First-principles data

Ir (Fm-3m), randomly distributed substitutional Pt on Ir sites, N_defects/N_sites = 5.8/100
functional: GGA-PBEsol
shortest distance from Pt to the nearest Pt: 2.73 Å
shortest distance from Pt to the nearest Ir: 2.70 Å
shortest distance from Ir to the nearest Ir: 2.66 Å